Relaxed structures from a DFT study of OH adsorbed on GaAs(100)-(2×2), ending in As-S pairs

They can include metastable forms and reference structures, such as a clean host or a free molecule. Learned potentials proposed many of the starting structures, and made any amorphous part.

A slab (As36Ga32H5OS4, net moment 1 μB), relaxed in r2SCAN+rVV10 with the first 36 atoms held:
78
Lattice="11.2952 0 0 0 11.2952 0 0 0 30" pbc="T T F"
H 3.928 4 5
H 10.191 4.471 5
H 9.575 9.648 5
H 4.544 10.119 5
As 6.583 0.917 6.046
As 1.889 1.906 6.046
As 0.935 6.565 6.046
As 7.536 7.554 6.046
As 3.643 3.648 6.442
As 10.476 4.823 6.442
As 9.291 9.296 6.442
As 4.828 10.471 6.442
Ga 2.82 0.202 7.57
Ga 5.652 2.622 7.57
Ga 0.201 2.829 7.589
Ga 2.623 5.642 7.589
Ga 8.467 5.849 7.57
Ga 0.004 8.27 7.57
Ga 5.848 8.477 7.589
Ga 8.271 11.29 7.589
As 9.883 1.412 8.9
As 7.059 4.236 8.859
As 4.236 7.059 8.9
As 1.412 9.883 8.859
As 4.236 1.412 9.121
As 9.883 7.059 9.121
As 1.412 4.236 9.159
As 7.059 9.883 9.159
Ga 0 0 10.432
Ga 5.648 0 10.432
Ga 2.824 2.824 10.432
Ga 8.471 2.824 10.432
Ga 0 5.648 10.432
Ga 5.648 5.648 10.432
Ga 2.824 8.471 10.432
Ga 8.471 8.471 10.432
As 1.46 1.355 11.831
As 7.021 1.448 11.834
As 4.296 4.196 11.84
As 9.818 4.292 11.83
As 7.107 7.003 11.841
As 1.385 7.107 11.835
As 9.931 9.832 11.839
As 4.174 9.936 11.845
Ga 11.273 2.821 13.076
Ga 2.881 5.688 13.132
Ga 5.629 8.466 13.11
Ga 8.455 11.262 13.13
Ga 5.666 2.83 13.393
Ga 8.463 5.627 13.429
Ga 0.02 8.48 13.392
Ga 2.802 11.288 13.434
As 9.877 1.407 14.407
As 1.416 4.243 14.372
As 4.263 7.094 14.507
As 7.024 9.858 14.471
As 4.247 1.433 14.872
As 7.064 4.197 14.897
As 9.92 7.056 14.859
As 1.389 9.87 14.908
Ga 11.181 0.214 16.044
Ga 2.608 2.938 16.015
Ga 0.215 5.53 16.034
Ga 8.589 2.607 16.062
Ga 5.611 5.85 16.096
Ga 8.271 8.512 16.066
Ga 5.719 11.106 16.13
Ga 3.015 8.404 16.154
S 10.467 3.661 17.2
S 3.671 4.793 17.189
S 9.318 10.438 17.192
S 4.504 9.628 17.362
As 7.665 0.763 17.507
As 0.812 2.025 17.519
As 2.049 6.443 17.502
O 8.355 5.801 17.657
As 7.027 7.113 17.683
H 8.566 5.587 18.573

A slab (As36Ga32H5OS4, net moment 1 μB), relaxed in r2SCAN+rVV10 with the first 36 atoms held:
78
Lattice="11.2952 0 0 0 11.2952 0 0 0 30" pbc="T T F"
H 3.928 4 5
H 10.191 4.471 5
H 9.575 9.648 5
H 4.544 10.119 5
As 6.583 0.917 6.046
As 1.889 1.906 6.046
As 0.935 6.565 6.046
As 7.536 7.554 6.046
As 3.643 3.648 6.442
As 10.476 4.823 6.442
As 9.291 9.296 6.442
As 4.828 10.471 6.442
Ga 2.82 0.202 7.57
Ga 5.652 2.622 7.57
Ga 0.201 2.829 7.589
Ga 2.623 5.642 7.589
Ga 8.467 5.849 7.57
Ga 0.004 8.27 7.57
Ga 5.848 8.477 7.589
Ga 8.271 11.29 7.589
As 9.883 1.412 8.9
As 7.059 4.236 8.859
As 4.236 7.059 8.9
As 1.412 9.883 8.859
As 4.236 1.412 9.121
As 9.883 7.059 9.121
As 1.412 4.236 9.159
As 7.059 9.883 9.159
Ga 0 0 10.432
Ga 5.648 0 10.432
Ga 2.824 2.824 10.432
Ga 8.471 2.824 10.432
Ga 0 5.648 10.432
Ga 5.648 5.648 10.432
Ga 2.824 8.471 10.432
Ga 8.471 8.471 10.432
As 1.456 1.361 11.841
As 7.015 1.454 11.817
As 4.282 4.197 11.833
As 9.817 4.301 11.833
As 7.088 7.025 11.841
As 9.951 9.821 11.837
As 1.397 7.104 11.879
As 4.174 9.919 11.87
Ga 8.509 0.016 13.063
Ga 11.272 2.833 13.074
Ga 2.913 5.677 13.169
Ga 5.613 8.441 13.151
Ga 5.649 2.827 13.353
Ga 8.433 5.648 13.392
Ga 0.002 8.477 13.429
Ga 2.797 11.282 13.426
As 9.882 1.425 14.415
As 1.38 4.274 14.388
As 7.035 9.946 14.373
As 4.373 6.974 14.617
As 7.05 4.195 14.816
As 4.194 1.472 14.874
As 9.819 7.088 14.912
As 1.395 9.88 14.942
Ga 5.873 0.013 16.003
Ga 8.552 2.643 16.029
Ga 2.503 2.94 16.049
Ga 0.157 5.548 16.041
Ga 11.162 0.245 16.065
Ga 2.9 8.219 16.075
Ga 8.245 8.717 16.055
Ga 5.581 5.481 16.394
S 10.387 3.708 17.213
S 4.731 9.507 17.164
S 9.309 10.493 17.246
S 3.483 4.741 17.331
As 6.299 7.888 17.457
As 7.655 0.866 17.554
As 0.729 2.049 17.572
As 1.917 6.464 17.585
O 6.681 4.84 17.734
H 6.355 5.032 18.621

A slab (As36Ga32H5OS4, net moment 1 μB), relaxed in r2SCAN+rVV10 with the first 36 atoms held:
78
Lattice="11.2952 0 0 0 11.2952 0 0 0 30" pbc="T T F"
H 3.928 4 5
H 10.191 4.471 5
H 9.575 9.648 5
H 4.544 10.119 5
As 6.583 0.917 6.046
As 1.889 1.906 6.046
As 0.935 6.565 6.046
As 7.536 7.554 6.046
As 3.643 3.648 6.442
As 10.476 4.823 6.442
As 9.291 9.296 6.442
As 4.828 10.471 6.442
Ga 2.82 0.202 7.57
Ga 5.652 2.622 7.57
Ga 0.201 2.829 7.589
Ga 2.623 5.642 7.589
Ga 8.467 5.849 7.57
Ga 0.004 8.27 7.57
Ga 5.848 8.477 7.589
Ga 8.271 11.29 7.589
As 9.883 1.412 8.9
As 7.059 4.236 8.859
As 4.236 7.059 8.9
As 1.412 9.883 8.859
As 4.236 1.412 9.121
As 9.883 7.059 9.121
As 1.412 4.236 9.159
As 7.059 9.883 9.159
Ga 0 0 10.432
Ga 5.648 0 10.432
Ga 2.824 2.824 10.432
Ga 8.471 2.824 10.432
Ga 0 5.648 10.432
Ga 5.648 5.648 10.432
Ga 2.824 8.471 10.432
Ga 8.471 8.471 10.432
As 1.456 1.359 11.841
As 4.308 4.174 11.838
As 9.81 4.293 11.834
As 7.086 7.022 11.842
As 1.379 7.112 11.819
As 9.931 9.844 11.833
As 7.023 1.435 11.878
As 4.193 9.938 11.869
Ga 11.263 2.82 13.074
Ga 2.834 5.633 13.064
Ga 5.656 8.483 13.151
Ga 8.464 11.23 13.168
Ga 5.67 2.847 13.431
Ga 8.445 5.659 13.392
Ga 0.025 8.498 13.353
Ga 2.812 11.293 13.427
As 9.846 1.441 14.423
As 1.4 4.235 14.38
As 4.176 7.082 14.409
As 7.147 9.746 14.584
As 9.926 7.067 14.775
As 4.242 1.425 14.908
As 7.034 4.298 14.949
As 1.353 9.922 14.913
Ga 2.578 2.954 16.037
Ga 0.18 5.565 16.002
Ga 2.812 8.242 16.031
Ga 11.179 0.316 16.076
Ga 8.572 2.663 16.069
Ga 5.403 5.867 16.083
Ga 5.904 11.216 16.053
Ga 8.637 8.527 16.369
S 10.42 3.739 17.214
S 3.616 4.797 17.246
S 4.628 9.389 17.169
S 9.37 10.617 17.334
As 6.247 7.824 17.459
As 7.646 0.887 17.589
As 0.787 2.105 17.572
As 1.944 6.446 17.554
O 9.293 7.412 17.693
H 9.104 7.725 18.585

A slab (As36Ga32H5OS4, net moment 1 μB), relaxed in r2SCAN+rVV10 with the first 36 atoms held:
78
Lattice="11.2952 0 0 0 11.2952 0 0 0 30" pbc="T T F"
H 3.928 4 5
H 10.191 4.471 5
H 9.575 9.648 5
H 4.544 10.119 5
As 6.583 0.917 6.046
As 1.889 1.906 6.046
As 0.935 6.565 6.046
As 7.536 7.554 6.046
As 3.643 3.648 6.442
As 10.476 4.823 6.442
As 9.291 9.296 6.442
As 4.828 10.471 6.442
Ga 2.82 0.202 7.57
Ga 5.652 2.622 7.57
Ga 0.201 2.829 7.589
Ga 2.623 5.642 7.589
Ga 8.467 5.849 7.57
Ga 0.004 8.27 7.57
Ga 5.848 8.477 7.589
Ga 8.271 11.29 7.589
As 9.883 1.412 8.9
As 7.059 4.236 8.859
As 4.236 7.059 8.9
As 1.412 9.883 8.859
As 4.236 1.412 9.121
As 9.883 7.059 9.121
As 1.412 4.236 9.159
As 7.059 9.883 9.159
Ga 0 0 10.432
Ga 5.648 0 10.432
Ga 2.824 2.824 10.432
Ga 8.471 2.824 10.432
Ga 0 5.648 10.432
Ga 5.648 5.648 10.432
Ga 2.824 8.471 10.432
Ga 8.471 8.471 10.432
As 1.457 1.36 11.839
As 7.028 1.437 11.808
As 4.277 4.213 11.837
As 9.81 4.307 11.837
As 7.097 7.016 11.845
As 9.952 9.818 11.842
As 1.386 7.11 11.882
As 4.178 9.916 11.864
Ga 8.508 0.001 13.079
Ga 11.28 2.845 13.063
Ga 5.645 8.462 13.135
Ga 2.91 5.708 13.175
Ga 5.643 2.8 13.309
Ga 8.444 5.655 13.421
Ga 2.794 11.268 13.417
Ga 11.278 8.468 13.453
As 9.912 1.412 14.401
As 1.379 4.292 14.383
As 7.041 9.942 14.403
As 4.372 7.035 14.61
As 4.194 1.474 14.834
As 7.071 4.113 14.793
As 1.405 9.869 14.947
As 9.791 7.105 14.967
Ga 5.853 0.03 15.997
Ga 8.598 2.597 16.032
Ga 2.501 2.917 16.008
Ga 11.183 0.239 16.067
Ga 5.481 5.436 16.109
Ga 0.175 5.567 16.05
Ga 2.958 8.273 16.131
Ga 8.165 8.726 16.16
S 10.411 3.703 17.212
S 4.642 9.7 17.247
S 3.55 4.683 17.274
S 9.343 10.518 17.252
O 6.622 5.738 17.533
As 7.666 0.856 17.558
As 0.757 2.046 17.563
As 1.992 6.435 17.588
As 6.369 8.315 17.902
H 6.165 5.595 18.37
